Si(100)-(2×1) with coadsorbed NH2 and H (one pair per dimer, all NH2 along one edge of the dimer row), band of the Si-N stretch of NH bonded to Mo and Si (mixed with the Mo-N stretch of NH bonded to Mo and Si; the lower in wavenumber of 2 such; one mode per cell) at the reacting site after the step N-H* + MoO2Cl2 → N-MoO2Cl* + HCl, 1.2 nm² cell by r2SCAN+rVV10 (remark: the product may have lower forms) -> harmonic vibrational frequency 589 cm⁻¹, ω_harm (D in place of H) 584 cm⁻¹
a-InGaZnO (In:Ga:Zn = 1:3:2), O atom (neighbours Ga at 1.91 Å (which has 4 O), Ga at 2.02 Å (5 O), Zn at 2.24 Å (4 O), In at 2.26 Å (6 O); 2.18 Å from the defect) at an O vacancy holding one H (charge +1; as H on metal; the missing O was bonded to 2 Ga and 2 Zn; nearest metals Zn at 1.7 Å, Ga at 1.9 Å, Ga at 2.3 Å, Zn at 2.4 Å and Ga at 3.4 Å) by HSE06 on r2SCAN geometries (remark: such values missed their lab check; a learned potential made the glass) -> electric quadrupole coupling constant C_Q of the O-17 nucleus 5.09 MHz, EFG asymmetry parameter η 0.62
OsAl [#221], vacancy-mediated Ga diffusion, on Al's site, paired with a vacancy of Al by optB86b-vdW on r2SCAN geometries (remark: not checked against measurements; in the lowest pair an atom of Os has filled the Al vacancy and left its own site empty) -> vacancy–solute binding energy, positive for attraction 0.19 eV
a-InGaZnO4 at a surface coverage of 6.9 OH/nm², reaction O-H* + GaEt3 → O-GaEt2* + C2H6 (first ligand exchange), 1.16 nm² cell by r2SCAN+rVV10 (remark: not checked against measurements; one patch of a glass that a learned potential made) -> pre-reaction adsorption energy (negative = energetically favorable) -1.58 eV, ΔE from infinitely separated reactants to infinitely separated products -2.32 eV, ΔE from infinitely separated reactants to infinitely separated products for the best of the sites tested -2.37 eV, ΔE_rxn from separated reactants to products still adsorbed on the surface -2.66 eV, desorption energy E_des of the gaseous product 0.35 eV
arsenic vacancy (V_As) close to the interface of indium-terminated InAs(001) with Al2O3, 2.0 Å into the InAs from interface 1, the upper cation-terminated (001) face of InAs against Al2O3 by TASK (remark: one site in one model; one charge is only metastable; includes a wider rearrangement of the stack; the defect moves or rebonds away from this site; the same calculation in HSE06 missed its lab check) -> (0/-1) charge transition level above the VBM of InAs 0.77 eV, (-1/-2) charge transition level above the VBM of InAs 1.84 eV, (-1/-3) charge transition level above the VBM of InAs 1.49 eV
amorphous indium gallium oxide with an atomic In:Ga ratio of 3:1, In atom (bonded to 6 O; to 5 O without the defect; 3.79 Å from the defect) at an O vacancy holding two H (charge +2; as one H on metal and a hydroxyl; the missing O was bonded to 4 In; nearest metals In at 2.2 Å, In at 2.2 Å, In at 2.2 Å, In at 2.7 Å and In at 3.8 Å) by LAK on r2SCAN geometries (remark: such values missed their lab check, which had only other elements; a learned potential made the glass) -> quadrupole coupling constant C_Q of ¹¹⁵In -242 MHz
β-Si3N4(0001) surface with 6.0 OH groups and 6.0 NH groups per nm², etch step (*N)Si(OH)3 + H2O(g) + H2O(g) → *NH + H2O(g) + Si(OH)4(g) (H2O breaking the last Si-N back bond, with a second H2O as the proton's relay; once the site has reacted with 2 H2O), 1.50 nm² cell by r2SCAN+rVV10 (remark: the reference surface relaxed to a lower form; the surface is metastable, as it has a lower form) -> ZPE correction to the activation energy from the adsorbed state -0.08 eV, vibrational zero-point correction to the saddle-point energy relative to the infinitely separated reactants 0.14 eV, zero-point vibrational energy (ZPVE) correction to the coadsorption energy of the two unreacted molecules 0.22 eV, zero-point energy correction to the reaction energy from separated reactants to separated products 0.02 eV
(-111)-oriented monoclinic ZrO2 after surface hydroxylation (4.5 × 10¹⁴ OH/cm² in bridging sites), O atom (bonded to C, and to Zr of the surface) of intact adsorbed benzaldehyde, coverage 0.75 per nm² by PBEsol ΔSCF on r2SCAN+rVV10 geometries (remark: its lab check passed, but had no case like this; a bond of the surface opens) -> O 1s core ionization energy (relative to the vacuum level of the surface with no adsorbate, calibrated using one experimental peak) 535.55 eV, O 1s binding energy shift relative to the substrate peak 0.72 eV
missing Ge atom close to the Al2O3/Ge(001) heterointerface, 4.7 Å into the Ge from interface 1, the upper (001) face of Ge against Al2O3, at a site bonded to 4 Ge by HSE06 (remark: one site in one model) -> net magnetic moment (spin only) in charge state -3 1 μB, minimum Ge–Ge distance across the vacancy (q = -3) 3.07 Å, largest atomic Hirshfeld spin population, on Ge, charge state -3 0.18 μB
amorphous indium zinc oxide with an atomic In:Zn ratio of 2:1, O atom (bonded to 2 In and 2 Zn; 2.90 Å from the defect) at an O vacancy (charge 0; the missing O was bonded to 1 In and 3 Zn; nearest metals Zn at 1.9 Å, In at 2.2 Å, Zn at 2.3 Å, Zn at 2.3 Å and In at 3.3 Å) by LAK on r2SCAN geometries (remark: such values missed their lab check; a learned potential made the glass; includes a lasting rearrangement of the glass) -> electric quadrupole coupling constant C_Q of the O-17 nucleus 1.95 MHz
Co(0001) (clean surface), C atom (bonded to 3 H and C) of intact adsorbed butanal, coverage 1.19 per nm² by r2SCAN ΔSCF on r2SCAN+rVV10 geometries (remark: its lab check passed, but had no case like this; the hole is probably overscreened in this small cell; a charge-transfer final state, so the main line may lie higher) -> C 1s BE (vs. EF, one-point calibration to experiment) 285.44 eV
Pt(111) (clean surface), N atom (in C2H6N; bonded to 2 C, and to 2 Pt of the surface) of the adsorbed product of the step Hf(NMe2)4 → Hf(NMe2)3* + NMe2*, coverage 0.94 per nm² by PBEsol ΔSCF on r2SCAN+rVV10 geometries (remark: not checked against measurements; the program warned about the relaxation's electronic state; the product may have lower forms) -> BE(N 1s) + Φ(adsorbate-free surface) − BE(N 1s, N bonded to 2 C and Hf in Hf(NMe2)4 gas) 1.53 eV
amorphous indium gallium oxide with an atomic In:Ga ratio of 1:5, Ga atom (bonded to 4 O; 3.60 Å from the defect) at interstitial H (charge -1; as H on metal; nearest metals Ga at 1.5 Å, In at 2.3 Å, Ga at 2.3 Å, Ga at 3.5 Å and Ga at 3.5 Å) by r²SCAN (remark: such values missed their lab check; a learned potential made the glass; usually not the lowest form at this charge; includes a lasting rearrangement of the glass) -> ⁷¹Ga quadrupole coupling C_Q (eQV_zz/h) 26.4 MHz, EFG asymmetry parameter η 0.66
theta-Al2O3, vacancy-assisted diffusion of substitutional Be on Al sites, path: the lowest for long-range travel along one line, charge -4 by r²SCAN (remark: the pair may not be bound; a rival form or path lies close; not checked against measurements) -> activation energy for migration under hydrostatic strain, volume change -1.5% 2.266 eV, activation energy for migration under hydrostatic strain, volume change +1.5% 2.071 eV, activation energy for migration under +2% biaxial strain in the (001) plane 1.603 eV, hopping barrier at ε = -1% under uniaxial stress σ ∥ [100] 2.111 eV, hopping barrier at ε = +1% under uniaxial stress σ ∥ [100] 2.209 eV
surface reaction O3* → O2* + O* on the (0001) face of ruthenium at an initial methylcyclopentadienyl (MeCp) coverage of 1.9 nm⁻², 1.59 nm² cell by r2SCAN+rVV10//rev-vdW-DF2 (remark: the same calculation in rev-vdW-DF2 missed its lab check on clean surfaces' barriers; no saddle, as the path falls straight to the products; a reactant or product has no intact minimum) -> apparent activation energy along the proposed path, relative to the reactant in the gas phase -4.20 eV
beryllium-doped HfO2 in the polar Pca2_1 phase, Be on 3.12% of cation sites with compensating V_O on 1.56% of O sites, (111) film at +2% biaxial strain, one quasi-random Hf31BeO63 cell, lowest unconstrained path found for polarization reversal in 32 formula units by r²SCAN (remark: not checked against measurements) -> polarization switching barrier 36.0 meV per formula unit